Computed values

Within PBEsol, Na2H3CO4F in P2_1/m ((010)-plane biaxial strain: +2%) (remark: doubtful) is found to have a hole conductivity effective mass (directional harmonic mean) of 5.963 m0.
Within PBEsol+U, Ba1 O6 Sr1 Ti2 in Amm2 (remark: doubtful) is found to have a hole conductivity effective mass (directional harmonic mean) of 1.276 m0.
Al2 Lu1 O6 Y1 in P4/mmm (P = 1.5 GPa) was studied in LAK, where its hole conductivity effective mass (directional harmonic mean) equals 0.769 m0.
Within PBE, Hf3 O8 Zr1 in P-42m (+1% biaxial strain in (001), no Poisson relaxation) (remark: doubtful) is found to have a hole conductivity effective mass (directional harmonic mean) of 1.411 m0.
Al1 Lu4 Nb1 O10 in Cc (-3.6% biaxial strain in (100), no Poisson relaxation) was studied in PBE (remark: doubtful), where its hole conductivity effective mass (directional harmonic mean) equals 3.112 m0.
Within r2SCAN, anti-CdCl2-type Cs2O in R-3m (P = 4 GPa) is found to have a hole conductivity effective mass (directional harmonic mean) of 1.361 m0.
Within mBJ, anhydrite (CaSO4) (remark: doubtful) is found to have a hole conductivity effective mass (directional harmonic mean) of 4.787 m0.
Within r2SCAN, Al4 As3 Sb1 in Amm2 is found to have a hole conductivity effective mass (directional harmonic mean) of 0.251 m0.
Within AM05, LiInSeTe in I212121 is found to have a hole conductivity effective mass (directional harmonic mean) of 0.392 m0.
C1 Ge2 O6 in C222 was studied in r2SCAN (remark: doubtful), where its hole conductivity effective mass (directional harmonic mean) equals 3.378 m0.
Cs1 Cu1 F2 in R-3m was studied in PBEsol+U (remark: doubtful), where its hole conductivity effective mass (directional harmonic mean) equals 3.443 m0.
ZrSn2S3Se3 in Cm was studied in rev-vdW-DF2 (remark: doubtful: the gap is so narrow that the bands may be inverted), where its hole conductivity effective mass (directional harmonic mean) equals 0.419 m0.
Ge1 Si1 in Pmm2 was studied in LDA (remark: doubtful: the gap is so narrow that the bands may be inverted), where its hole conductivity effective mass (directional harmonic mean) equals 0.146 m0.
Cd3 Pb1 Se1 Te4 Zn1 in C222 was studied in PBE (remark: doubtful: the gap is so narrow that the bands may be inverted), where its hole conductivity effective mass (directional harmonic mean) equals 0.557 m0.
Mg1 O1 was studied in r²SCAN+D3(BJ), where its hole conductivity effective mass (directional harmonic mean) equals 0.897 m0.
Within PBEsol, Ba1 O6 Pb1 Sn2 in P4/mmm (remark: doubtful) is found to have a hole conductivity effective mass (directional harmonic mean) of 1.401 m0.